First-principles data

PET-OMAD-S (machine-learned potential) predicts that Mg2Cd2ZnHgTe6 [P1] (C2 order with 75% unlike pairs) has a relative energy vs. the C2 ordering with 50% heteroatomic pairs of 0.552 meV/atom.